Computed values

Sr2Pt4CuSn3 (P-4m2) | r2SCAN | energy of formation: -0.74 eV/atom
Cu6AlO8Cl (R-3m) | r2SCAN | energy of formation: -1.11 eV/atom
VMoB (Pnma) | r2SCAN | energy of formation: -0.56 eV/atom
SrLaCoFeO6 (Cm) | r2SCAN+U | energy of formation: -2.40 eV/atom
AlNb(PO4)2(SO4) (Cc) | r2SCAN | energy of formation: -2.43 eV/atom
ordered Hf2FeAs0.5P0.5 (Pm) | r2SCAN | energy of formation: -0.69 eV/atom
AgAlSiSe4 (I-4) | r2SCAN+rVV10 | energy of formation: -0.62 eV/atom
LaYScTe3 (P21/m) | r2SCAN+rVV10 | energy of formation: -1.50 eV/atom